Simulation summary

La3TiAl2O9 (Cmmm), neutral O vacancy (site 3 of 4), 30-atom cell; r2SCAN; density of states within about 0.4 eV of the Fermi energy: 0.167 states/eV per atom; spin polarization P close to the Fermi level: 68.47 %; total magnetization of the cell: 1.997 μ_B; largest atomic spin magnetic moment: 0.610 μ_B
intermetallic ZrPt4HgAu3 (Fmm2); r²SCAN-L (remark: doubtful: it includes the strain energy of another functional's geometry); ΔE_mix vs. I4/mmm ZrPt4Au4 and I4/mmm ZrPt4Hg4: -5.957 meV per atom
intermetallic TiAl7 (Fm-3m); LDA; density of states within about 0.4 eV of the Fermi energy: 0.615 states/eV per atom
ZrTiCSe (P-6m2), neutral Se vacancy (next to 6 Zr), 32-atom cell; r2SCAN; average outward relaxation of the first-neighbor shell around the defect: -0.008 Å; greatest distance moved by any host atom: 0.043 Å
strontium magnesium germanide (SrMgGe) (Pnma), (001) slab, 8.5 Å film; PBEsol; ionization energy: 2.34 eV
HfTaNbN3 (P3m1); BEEF-vdW; density of states within about 0.4 eV of the Fermi energy: 0.280 states/eV per atom
intermetallic Nb3Ru4Ga (R-3m); LAK; ΔE_f: -0.42 eV per atom
cobalt palladium hafnium germanide (Co5PdHfGe4) (Amm2); r2SCAN; density of states within about 0.4 eV of the Fermi energy: 0.677 states/eV per atom; ΔE_mix vs. P-6m2 Co6HfGe4 and P-6m2 Pd6HfGe4: 28.34 meV per atom
zinc orthosilicate-I, Zn-site Sb (site 2 of 2), 1 in 12; r2SCAN; total magnetization of the cell: 1 μ_B
niobium molybdenum chromium carbide (NbMoCr2C2) (P4mm); PBEsol; elastic stiffness constant C33: 528.4 GPa; elastic stiffness constant C44: 134.0 GPa; Poisson's ratio (Hill): 0.261; isotropic aggregate V_P: 7.985 km/s; polycrystalline transverse sound velocity: 4.543 km/s; Θ_D (elastic): 675.6 K
β-plumbic oxide; HSE06; calculated E_gap (HOMO-LUMO): 0.000 eV
Ba2Cu4GeSb3 (P-4m2), neutral Cu vacancy (site 1 of 3), 30-atom cell, from the pure elements; r²SCAN+SOC (remark: doubtful: it includes the strain energy of another functional's geometry); E_f: 0.29 eV
KNa2ScI6 (R3), neutral I vacancy (site 1 of 2), 30-atom cell; HISS; total magnetization of the cell: 1 μ_B
calcium gallium oxide (Ca3Ga2O6) (I4/mmm), (101) slab, 11.1 Å film; HSE12; conduction band minimum below the vacuum level: 2.56 eV
KNaTeBr6 (P312), neutral native Na interstitial, 27-atom cell; r²SCAN+D3(BJ); calculated maximum bandgap in the neighbourhood of the Fermi energy: 2.161 eV; calculated E_gap (HOMO-LUMO): 0.000 eV
intermetallic Ca2Pd2Cu (Immm), neutral antisite Pd on the Cu sublattice, 30-atom cell; r2SCAN; average outward relaxation of the first-neighbor shell around the defect: 0.113 Å; greatest distance moved by any host atom: 0.113 Å
barium copper oxide (BaCu2O2) (I4_1/amd), O-site P, 1 in 12; HSE06; calculated maximum bandgap in the neighbourhood of the Fermi energy: 1.151 eV; calculated E_gap (HOMO-LUMO): 0.908 eV; total magnetization of the cell: 1 μ_B; largest atomic spin magnetic moment: 0.273 μ_B
tin mercury sulfide (SnHgS2) (P-1), (110) slab, 9.2 Å film; r2SCAN; E_vac − E_F: 4.84 eV
YAuBi2 (C2/m), neutral Y vacancy, 32-atom cell, from the pure elements; PBEsol; E_f: 2.57 eV
SiSn (Pnnm), (110) surface, 9.8 Å film, hydrogen-capped; PBEsol+SOC (remark: doubtful: it includes the strain energy of another functional's geometry); surface energy referenced to the bulk and molecular H2: 0.478 J/m2
YScInAl (P4mm); r2SCAN; unit-cell edge length a: 3.558 Å; cell length c: 7.202 Å
Ca2Zn2P3 (P-1), As substituting for P (next to 3 Ca and 4 Zn), 1 in 12; HSE06; calculated maximum bandgap in the neighbourhood of the Fermi energy: 1.030 eV; calculated E_gap (HOMO-LUMO): 1.030 eV
intermetallic TiMo4 (R-3m), Ti-site Ag, 1 in 7; MACE-MPA-0 (machine-learned potential); energy of substitution: 2.25 eV
Co3Pt3Ni2 (Immm), (100) surface, 5.4 Å film; HSE06; density of states within about 0.2 eV of the Fermi energy: 0.325 states/eV per atom; spin polarization P close to the Fermi level: -3.60 %; largest atomic spin magnetic moment: 2.454 μ_B